| Crystal | System | Theory | Remark | Result |
|---|---|---|---|---|
| wurtzite Al0.75Sc0.25N with C on 2.08% of the anion sites and O on 2.08% of the anion sites | stress-free, one quasi-random Al36Sc12CN46O cell, lowest unconstrained path found for polarization reversal in 48 formula units | GGA-PBEsol | not checked against measurements | switching barrier 64.7 meV per formula unit |
| NH2/NH-terminated β-Si3N4(0001) (6.0 NH2/nm², 6.0 NH/nm²) | etch step (*N)2(*NH)ZrF + HF(g) + H2O(g) → (*N)2ZrF2···*NH2 + H2O(g) (HF adding across the Zr-N back bond (to *NH), with H2O as the proton's relay; Zr in place of the reacting Si atom; the site also has a dative bond to *NH), cell area 1.50 nm² | HSE06-D3(BJ)//r²SCAN+rVV10 with a ωB97M-V cluster correction | r2SCAN+rVV10 missed its lab check on barriers; a proton is already shared or passed in the adsorbed state | activation barrier (from the start of the path) 0.51 eV |
| an N dangling bond (backed by three Ga) with S in place of the N near the interface of SiO2 on the polar faces of GaN | 1.1 Å into the GaN from interface 2, the N face, (000-1), of GaN against SiO2 | HSE06 | one site in one model | net spin moment (charge state +2) 0.00 μB; length of the S atom's shortest bond, to Ga (charge state +2) 2.215 Å; intrinsic atomic orbital (IAO) charge of the S atom (charge state +2) -0.15 e |
| the second transition state in the aqueous cleavage of the Ta-O bond of TaO(OH)2-OTaO(OH)2 (a cluster model of Ta2O5) by HF | 1 further explicit water, etchant at 1 mol/L, a path on which the metal first binds the new group; at this point: Ta-O breaks | B3LYP-D4/C-PCM | - | Ta-O distance (bond to the leaving group) 3.105 Å; magnitude of the imaginary frequency 76 cm-1 |